At the r2SCAN on r2SCAN+rVV10 geometries level, the reaction Ge-Se + H2O → Ge-OH + H-Se of one molecule with one Ge-Se bond in GeSe glass (at one 2.47 Å bond picked as typical, with the attacked Ge bonded to 2 Se and 2 Ge, and the leaving Se to 3 Ge at angles of 111° and 116° to the bond) (remark: not checked against measurements; a learned potential made the glass) shows a relative energy ΔE of the reactant complex (free gas + empty glass = 0) of 0.01 eV.